WO3 (space group #113), Co_W, 1 of 8 replaced by HSE → calculated widest band gap in the vicinity of the Fermi level 0.895 eV, calculated ε(lowest unoccupied) − ε(highest occupied) 0.624 eV, total spin moment per cell 3 μB, maximum local spin moment 1.073 μB [experiment: undoped WO3 (phase not stated): band gap = 2.8 eV (orthorhombic)]
Li3ClI2 (space group #44), V_Cl[0], 30 atoms per supercell by evGW0@r2SCAN → calculated widest band gap in the vicinity of the Fermi level 2.901 eV, calculated ε(lowest unoccupied) − ε(highest occupied) 2.687 eV
MgCd2ZnSe4 (space group #156), (11-20) surface plane, t_film = 4.2 Å by GGA-PBEsol → valence band maximum below the vacuum level 6.06 eV
CrRuIrGa (space group #216), (110) surface plane, t_film = 6.3 Å by LDA (remark: not the ground state) → net magnetization 0.45 μ_B/atom